DFT results

gaseous ZrMe4, name: tetramethylzirconium by ωB97M-V//ωB97X-D3(BJ) → energy change of the cation on relaxation from the neutral geometry -0.80 eV
gaseous MoEt, name: ethylmolybdenum by ωB97M-V//ωB97X-D3(BJ) → energy change on relaxation and rearrangement of the cation after vertical ionization -0.47 eV, energy change of the anion on relaxation from the neutral geometry -0.01 eV
gaseous Ni(MeCp)H, name: hydrido(methylcyclopentadienyl)nickel by ωB97M-V//ωB97X-D3(BJ) (remark: spin-contaminated) → energy change of the cation on relaxation from the neutral geometry -0.48 eV
gaseous PH2Et, name: ethylphosphine by ωB97M-V//ωB97X-D3(BJ) → energy change of the cation on relaxation from the neutral geometry -0.63 eV
gaseous MoCpF, name: (cyclopentadienyl)fluoromolybdenum by ωB97M-V//ωB97X-D3(BJ) → energy change of the cation on relaxation from the neutral geometry -0.18 eV, energy change of the anion on relaxation from the neutral geometry -0.04 eV
gaseous Bi(OMe)2, name: dimethoxobismuth by ωB97M-V//ωB97X-D3(BJ) → energy change of the cation on relaxation from the neutral geometry -0.57 eV, energy change of the anion on relaxation from the neutral geometry -0.20 eV
gaseous ScFCl2, name: dichlorofluoroscandium by ωB97M-V//ωB97X-D3(BJ) → energy change of the cation on relaxation from the neutral geometry -0.94 eV, energy change of the anion on relaxation from the neutral geometry -0.25 eV
gaseous RhOI, name: iodooxorhodium by ωB97M-V//ωB97X-D3(BJ) (remark: a ground state's spin is unsure; spin-contaminated) → energy change of the cation on relaxation from the neutral geometry -0.07 eV
gaseous LaCl2(NCO), name: dichloro(isocyanato)lanthanum by ωB97M-V//ωB97X-D3(BJ) → energy change of the cation on relaxation from the neutral geometry -0.71 eV, energy change of the anion on relaxation from the neutral geometry -0.11 eV
gaseous GaCpMe2, name: (cyclopentadienyl)dimethylgallium by ωB97M-V//ωB97X-D3(BJ) → energy change of the cation on relaxation from the neutral geometry -0.57 eV
gaseous Se(SiH3), name: (silyl)selenium by ωB97M-V//ωB97X-D3(BJ) → energy change of the cation on relaxation from the neutral geometry -0.21 eV, energy change of the anion on relaxation from the neutral geometry -0.18 eV
gaseous GeF2Cl, name: chlorodifluorogermyl radical by ωB97M-V//ωB97X-D3(BJ) → energy change of the cation on relaxation from the neutral geometry -1.30 eV, energy change of the anion on relaxation from the neutral geometry -0.88 eV
gaseous WH, name: tungsten monohydride by ωB97M-V//ωB97X-D3(BJ) → energy change of the cation on relaxation from the neutral geometry -0.01 eV, energy change of the anion on relaxation from the neutral geometry 0.00 eV
gaseous Al(OAc)2, name: bis(acetato)aluminium by ωB97M-V//ωB97X-D3(BJ) → energy change of the cation on relaxation from the neutral geometry -1.63 eV, energy change on anion relaxation after vertical electron attachment (with structural rearrangement) -0.91 eV
gaseous RhCp(N2), name: (cyclopentadienyl)(dinitrogen)rhodium by ωB97M-V//ωB97X-D3(BJ) (remark: a ground state's spin is unsure) → energy change of the cation on relaxation from the neutral geometry -0.30 eV, energy change of the anion on relaxation from the neutral geometry -0.20 eV
gaseous AlBrI2, name: bromodiiodoaluminium by ωB97M-V//ωB97X-D3(BJ) → energy change of the cation on relaxation from the neutral geometry -0.49 eV, energy change of the anion on relaxation from the neutral geometry -1.26 eV
gaseous MoOCl(NEt2), name: chloro(diethylamido)oxomolybdenum by ωB97M-V//ωB97X-D3(BJ) (remark: a ground state's spin is unsure; spin-contaminated) → energy change of the cation on relaxation from the neutral geometry -0.60 eV
gaseous Ti(NH2)2(NMe2)2, name: diamidobis(dimethylamido)titanium by ωB97M-V//ωB97X-D3(BJ) → energy change of the cation on relaxation from the neutral geometry -0.81 eV
gaseous SiH2Br2, name: dibromosilane by ωB97M-V//ωB97X-D3(BJ) → energy change of the cation on relaxation from the neutral geometry -0.61 eV
gaseous SnH(SiH3), name: hydrido(silyl)tin by ωB97M-V//ωB97X-D3(BJ) → energy change on relaxation and rearrangement of the cation after vertical ionization -1.11 eV, energy change of the anion on relaxation from the neutral geometry -0.08 eV
gaseous LuMe, name: methyllutetium by ωB97M-V//ωB97X-D3(BJ) → energy change of the cation on relaxation from the neutral geometry -0.01 eV
gaseous RhMe(CO)2, name: dicarbonyl(methyl)rhodium by ωB97M-V//ωB97X-D3(BJ) → energy change of the cation on relaxation from the neutral geometry -0.69 eV, energy change of the anion on relaxation from the neutral geometry -0.33 eV
gaseous Mo(Me-amd), name: (N,N'-dimethylacetamidinato)molybdenum by ωB97M-V//ωB97X-D3(BJ) → energy change of the cation on relaxation from the neutral geometry -0.49 eV
gaseous Ta(OH)2, name: dihydroxotantalum by ωB97M-V//ωB97X-D3(BJ) (remark: a ground state's spin is unsure) → energy change of the cation on relaxation from the neutral geometry -0.24 eV, energy change of the anion on relaxation from the neutral geometry -0.07 eV
gaseous Rh(NMe2)3, name: tris(dimethylamido)rhodium by ωB97M-V//ωB97X-D3(BJ) (remark: a structure keeps a stray imaginary mode) → energy change of the cation on relaxation from the neutral geometry -0.05 eV
gaseous B(GeH3)Cl2, name: dichloro(germyl)borane by ωB97M-V//ωB97X-D3(BJ) → energy change of the cation on relaxation from the neutral geometry -0.88 eV, energy change of the anion on relaxation from the neutral geometry -0.37 eV
gaseous Zn(iPr)2, name: diisopropylzinc by ωB97M-V//ωB97X-D3(BJ) → energy change of the cation on relaxation from the neutral geometry -0.46 eV
gaseous GaH2(NEt2), name: (diethylamido)dihydridogallium by ωB97M-V//ωB97X-D3(BJ) → energy change of the cation on relaxation from the neutral geometry -0.42 eV
gaseous TaMeCl4, name: tetrachloro(methyl)tantalum by ωB97M-V//ωB97X-D3(BJ) → energy change of the cation on relaxation from the neutral geometry -1.79 eV, energy change of the anion on relaxation from the neutral geometry -0.30 eV
gaseous InCl3(AsH3), name: (arsine)trichloroindium by ωB97M-V//ωB97X-D3(BJ) (remark: DFT may falsely share the charge between the ion's pieces) → cation relaxation energy, E(relaxed) − E(at neutral geometry), for a cation in loosely bound fragments -1.41 eV
gaseous Ru(dmbd)(CO)2, name: dicarbonyl(2,3-dimethylbutadiene)ruthenium by ωB97M-V//ωB97X-D3(BJ) → energy change of the cation on relaxation from the neutral geometry -1.10 eV, energy change of the anion on relaxation from the neutral geometry -0.23 eV
gaseous BiI, name: bismuth monoiodide by ωB97M-V//ωB97X-D3(BJ) → energy change of the cation on relaxation from the neutral geometry -0.03 eV